Computed values

| Crystal | Space group | Functional | BSE binding energy of the lowest singlet exciton [eV] | Energy of the first bright exciton relative to the lowest singlet exciton [meV] | E(first non-dark singlet) − E(S1) [meV] | Total oscillator strength of the lowest bright exciton [per nm³] | Oscillator strength of the first bright exciton along its strongest polarization direction [per nm³] | Singlet–triplet energy gap ΔEST [meV] |
|---|---|---|---|---|---|---|---|---|
| wolframite-type MgWO4 | P2/c | the Bethe-Salpeter equation (on r2SCAN's bands) | 1.243 | 130 | 130 | 1.34 | 4.0 | 296.4 |